DFT results

We ran RPBE ΔSCF on r2SCAN+rVV10 geometries on a surface Ru atom (bonded to 2 H and 9 Ru, and to C of the adsorbate; 0.1 Å above the adsorbate-free surface's top heavy atom) beside intact adsorbed C2H2 on Ru(0001) slab with H adatoms in threefold fcc sites at full monolayer coverage (areal coverage of 0.99 per square nanometer) (remark: at best metastable, as a reacted form is lower; a bond of the surface opens) and found that its Ru 3d5/2 core-level binding energy (CLBE, Fermi-level reference, aligned to one measured peak) is 280.00 eV and its ΔBE(Ru 3d5/2) vs. the substrate peak is 0.00 eV. When a Ru atom (bonded to 7 C, and to 3 Pd of the surface) of intact adsorbed Ru(EtCp)2 on uncovered (111) face of palladium (areal coverage of 0.95 per square nanometer) is calculated with PBEsol ΔSCF on r2SCAN+rVV10 geometries (remark: its lab check passed, but had no case like this; partly dissociated, with a bond stretched by over 18%; its calibration, in a metal, may not carry over; less sure for a transition metal in a compound), the Ru 3d5/2 core-level binding energy (CLBE, Fermi-level reference, aligned to one measured peak) is 279.77 eV.